The Si-Mg pair ($\mathrm{Si_{N}}$–$\mathrm{Mg_{Si}}$) in β-Si$_{3}$N$_{4}$ (on N bonded to 3 Si at 1.73 Å on average, magnetization 1 μB per cell at charge 0 and 0 μB per cell at charge -1, not the lowest-energy form at charge -1) was studied in r2SCAN (remark: from an extrapolated curve; such barriers missed their lab check, and real ones can be far lower), where its classical barrier to hole trapping by the defect in charge state -1, from configuration-coordinate curves equals 2.28 eV.